Computed values

Calculations on monoclinic La6 O16 (No. 12) with HSE06, on the structure from r2SCAN+rVV10, of the electrons alone, at long wavelengths yield a RI of 2.534 and a n_max − n_min of 1.349.
Calculations on hexagonal Mo1 S3 Se3 Sn1 Ta2 (No. 173) with HSEsol, of the electrons alone, at long wavelengths yield a RI of 3.528 and a n_max − n_min of 0.596.
With HSE06, of the electrons alone, at long wavelengths, we obtain for orthorhombic Al2 Mg1 O10 Ti3 (No. 38) a RI of 1.984 and a n_max − n_min of 0.077.
With HSE06, on the structure from r2SCAN+U, of the electrons alone, at long wavelengths, we obtain for Rh11VO18 (P3) a RI of 2.918 and a n_max − n_min of 0.117.
Experiment gives TiO2 (anatase, I41/amd) a refractive index of 2.554 (at 589 nm). Experiment gives TiO2 (rutile, P42/mnm) a size of the birefringence of 0.287 (visible). Calculations on TiO2 (Pbcn) with HSE06, of the electrons alone, at long wavelengths yield a RI of 2.446 and a n_max − n_min of 0.129.
Calculations on LaGdCuTiO6 (P21) with HSE06, of the electrons alone, at long wavelengths yield a RI of 2.208 and a n_max − n_min of 0.071.
With PBEsol+U, of the electrons alone, at long wavelengths, we obtain for monoclinic Ca1 Cr1 O7 P2 (No. 14) a RI of 1.732 and a n_max − n_min of 0.022.
With r2SCANh, of the electrons alone, at long wavelengths, we obtain for Hg6Cd2ZrTi7O24 (R3) a RI of 2.449 and a n_max − n_min of 0.031.